r2SCAN+rVV10//rev-vdW-DF2 gives MoO2(C2H4)Cl* → MoO2Cl* + C2H4* on Mo(110) (remark: the same calculation in rev-vdW-DF2 missed its lab check) an activation barrier from the adsorbed reactant of 0.98 eV. r2SCAN+rVV10//rev-vdW-DF2 gives the reaction Ru(C6H6)(chd)* → Ru(C6H6)* + chd* on Ru(0001) precovered with 7.5 NH per nm² (1.59 nm² cell, chd: 1,3-cyclohexadiene) (remark: the same calculation in rev-vdW-DF2 missed its lab check on clean surfaces' barriers; DFT didn't follow the whole path) an activation barrier from the adsorbed reactant of 2.26 eV and an energy of the transition state relative to the gas-phase reactant of 1.16 eV.